Compound  Case  Functional  Remark  Initial-state O 1s binding-energy shift (relative to its element's mean in the defect-free film) [eV]  Initial-state O 1s binding-energy shift (relative to the same atom without the defect) [eV]
InGaZnO₄ in the amorphous phase  O atom (bonded to 1 In, 1 Ga and 1 Zn; 3.24 Å from the defect) at an O vacancy (charge 0; the missing O was bonded to 2 Ga and 1 Zn; nearest metals In at 2.1 Å, Zn at 2.1 Å, Ga at 2.2 Å, Ga at 2.9 Å and In at 3.2 Å)  r2SCAN  not checked against measurements; a learned potential made the glass; with the core hole its sign may differ  -0.07  0.04